interface of β-AlIn0.5Ga0.5O3 with β-Al0.25Ga1.75O3, strained to β-Ga2O3 (010); a dielectric-dependent hybrid + SOC; electron barrier from the first layer into the second 0.192 eV; calculated first layer's gap 5.138 eV; calculated second layer's gap 5.240 eV
interface of AlAs with Al0.6875Ga0.3125As, strained to GaAs (001); HSE06 + SOC; electron barrier from the first layer into the second 0.172 eV; hole barrier from the first layer into the second -0.189 eV; calculated first layer's gap 1.971 eV; calculated second layer's gap 1.954 eV